Task: estimate the sX-LDA result for Be8CoIrAl2 [P-4m2, No. 115] (at 6 GPa).
Answer: lowest photon energy hν with α ≥ 10 μm⁻¹ 1.047 eV, reflectivity at 589 nm 48.23 %, index of refraction at 589 nm 4.628, imaginary refractive index (589 nm) 2.020, index of refraction at 193 nm 2.083 and imaginary refractive index (193 nm) 2.559

Task: estimate the LAK result for orthorhombic magnesium silicon nitride [Pna2_1, No. 33].
Answer: lowest photon energy hν with α ≥ 10 μm⁻¹ 6.415 eV, reflectivity at 589 nm 10.76 %, index of refraction at 589 nm 1.976, imaginary refractive index (589 nm) 0.000, index of refraction at 193 nm 2.667 and imaginary refractive index (193 nm) 0.152

Task: estimate the MVS result for AuBSe2 [I-42d, No. 122].
Answer: lowest photon energy hν with α ≥ 10 μm⁻¹ 2.698 eV, reflectivity at 589 nm 29.34 %, index of refraction at 589 nm 3.363, imaginary refractive index (589 nm) 0.032, index of refraction at 193 nm 2.249 and imaginary refractive index (193 nm) 1.401

Q: What does r²SCAN give for 2H-copper aluminum oxide?
A: The lowest photon energy hν with α ≥ 10 μm⁻¹ is 2.929 eV, the reflectivity at 589 nm is 18.15 %, the index of refraction at 589 nm is 2.484, the imaginary refractive index (589 nm) is 0.000, the index of refraction at 193 nm is 1.644 and the imaginary refractive index (193 nm) is 0.695.

Q: What does HSE06 give for Fr3RbBrCl3 [Amm2, No. 38] (at the lattice parameters of Fr3KBrCl3)?
A: The lowest photon energy hν with α ≥ 10 μm⁻¹ is 6.510 eV, the reflectivity at 589 nm is 5.317 %, the index of refraction at 589 nm is 1.599, the imaginary refractive index (589 nm) is 0.000, the index of refraction at 193 nm is 1.909 and the imaginary refractive index (193 nm) is 0.136.

Q: What does HSE06 give for Pb5HgS3Te3 [P3m1]?
A: The lowest photon energy hν with α ≥ 10 μm⁻¹ is 1.344 eV, the reflectivity at 589 nm is 50.38 %, the index of refraction at 589 nm is 5.045, the imaginary refractive index (589 nm) is 2.033, the index of refraction at 193 nm is 1.187 and the imaginary refractive index (193 nm) is 1.577.

Task: estimate the HLE16 result for Y2Ga4ScAlN8 [Amm2, No. 38] (ε_[001] = -1%, uniaxial).
Answer: lowest photon energy hν with α ≥ 10 μm⁻¹ 4.030 eV, reflectivity at 589 nm 17.89 %, index of refraction at 589 nm 2.466, imaginary refractive index (589 nm) 0.000, index of refraction at 193 nm 2.426 and imaginary refractive index (193 nm) 1.892

Q: What does revM06 give for ordered Mg0.4Hg0.6Se [I-4m2, No. 119]?
A: The lowest photon energy hν with α ≥ 10 μm⁻¹ is 3.151 eV, the reflectivity at 589 nm is 18.16 %, the index of refraction at 589 nm is 2.485, the imaginary refractive index (589 nm) is 0.000, the index of refraction at 193 nm is 2.190 and the imaginary refractive index (193 nm) is 1.173.

Q: What does HSE06 give for MgAg2GeSe4 [C2, No. 5]?
A: The lowest photon energy hν with α ≥ 10 μm⁻¹ is 2.673 eV, the reflectivity at 589 nm is 21.66 %, the index of refraction at 589 nm is 2.725, the imaginary refractive index (589 nm) is 0.196, the index of refraction at 193 nm is 2.353 and the imaginary refractive index (193 nm) is 1.189.

Q: What does r²SCAN give for LiBiO2 [P6_3/mmc, No. 194]?
A: The lowest photon energy hν with α ≥ 10 μm⁻¹ is 2.873 eV, the reflectivity at 589 nm is 17.77 %, the index of refraction at 589 nm is 2.458, the imaginary refractive index (589 nm) is 0.000, the index of refraction at 193 nm is 1.619 and the imaginary refractive index (193 nm) is 1.531.

Task: estimate the PBEsol result for Ge2SiN4 [I-42d, No. 122] (ε_[001] = -1%, uniaxial).
Answer: lowest photon energy hν with α ≥ 10 μm⁻¹ 4.415 eV, reflectivity at 589 nm 17.46 %, index of refraction at 589 nm 2.436, imaginary refractive index (589 nm) 0.000, index of refraction at 193 nm 2.870 and imaginary refractive index (193 nm) 1.079

Task: estimate the r²SCAN result for lithium barium orthosilicate [I-42m, No. 121] ((100) in-plane biaxial strain of +2%).
Answer: lowest photon energy hν with α ≥ 10 μm⁻¹ 6.613 eV, reflectivity at 589 nm 7.472 %, index of refraction at 589 nm 1.752, imaginary refractive index (589 nm) 0.000, index of refraction at 193 nm 2.186 and imaginary refractive index (193 nm) 0.104

Q: What does r²SCAN give for SrPdH6 [R-3m, No. 166]?
A: The lowest photon energy hν with α ≥ 10 μm⁻¹ is 2.978 eV, the reflectivity at 589 nm is 18.86 %, the index of refraction at 589 nm is 2.535, the imaginary refractive index (589 nm) is 0.000, the index of refraction at 193 nm is 1.533 and the imaginary refractive index (193 nm) is 0.899.

Q: What does r²SCAN give for MgBi2O6 [P4_2/mnm, No. 136]?
A: The lowest photon energy hν with α ≥ 10 μm⁻¹ is 2.149 eV, the reflectivity at 589 nm is 20.23 %, the index of refraction at 589 nm is 2.547, the imaginary refractive index (589 nm) is 0.435, the index of refraction at 193 nm is 1.792 and the imaginary refractive index (193 nm) is 0.692.

Task: estimate the TASK result for Mg4ZnHgAs4 [P3m1, No. 156] (ε_[0001] = -1.5%, uniaxial).
Answer: lowest photon energy hν with α ≥ 10 μm⁻¹ 2.271 eV, reflectivity at 589 nm 33.01 %, index of refraction at 589 nm 3.681, imaginary refractive index (589 nm) 0.260, index of refraction at 193 nm 1.744 and imaginary refractive index (193 nm) 2.627

Task: estimate the r²SCAN result for BeAg2F4 [I-42m, No. 121].
Answer: lowest photon energy hν with α ≥ 10 μm⁻¹ 5.019 eV, reflectivity at 589 nm 6.007 %, index of refraction at 589 nm 1.649, imaginary refractive index (589 nm) 0.002, index of refraction at 193 nm 1.749 and imaginary refractive index (193 nm) 0.529